DFT results

formula & space group & functional & remark & bulk modulus [GPa] \\
\hline
CaLa$_{2}$Cd$_{3}$ & No. 123 & HSE06 & - & 38 \\
LaY2In & Pmm2 & r2SCAN & - & 43 \\
Ga$_{3}$AlAs$_{2}$Sb$_{2}$ & No. 25 & MACE-MPA-0 (machine-learned potential) & - & 53 \\
LaPdPb$_{2}$Si & No. 107 & HSE06 & - & 74 \\
Cd$_{5}$ZnTe$_{2}$S$_{2}$Se$_{2}$ & No. 8 & PBEsol & - & 51 \\
VTiS$_{3}$Se & No. 156 & r²SCAN+D3(BJ) & - & 41 \\
SrIrF$_{6}$ & No. 148 & r2SCAN & doubtful: it relaxed to a cell whose proportions differ from the given one's by over 8% & 13 \\
Ti$_{3}$WRu$_{2}$ & No. 123 & PET-MAD-S 1.6 (machine-learned potential) & - & 170 \\
SbTe$_{2}$Se$_{3}$ & No. 6 & PET-OMAD-S (machine-learned potential) & - & 45 \\
YCu$_{2}$Al & No. 166 & PET-MAD-S 1.6 (machine-learned potential) & - & 78 \\
Al$_{2}$Se$_{5}$ & No. 87 & LDA & - & 30 \\
Ti$_{3}$Nb$_{3}$Si$_{4}$ & No. 38 & PET-OMAD-S (machine-learned potential) & - & 159 \\